Crystal, Space group, System, Method, Result
OsOF₂, Cmc2₁, -, r²SCAN+rVV10, calculated band gap 0.62 eV
barium lutetium copper sulfide BaLuCuS₃, Cmcm, temperature: 300, "Boltzmann equation in PET-MAD, on a structure that the potential relaxed and DFT didn't", "mean lattice thermal conductivity at 300 K by the Boltzmann equation in a learned potential 3.16 W/(m K); lattice thermal conductivity in its best direction at 300 K by the Boltzmann equation in a learned potential 4.74 W/(m K); lattice thermal conductivity in its worst direction at 300 K by the Boltzmann equation in a learned potential 2.04 W/(m K); ratio of the best direction's lattice thermal conductivity to the worst's at 300 K by the Boltzmann equation in a learned potential 2.32; mean lattice thermal conductivity with one isotope of each element at 300 K by the Boltzmann equation in a learned potential 3.19 W/(m K); mean width of the phonons, as a share of their frequency, at 300 K by the Boltzmann equation in a learned potential 1.7 %"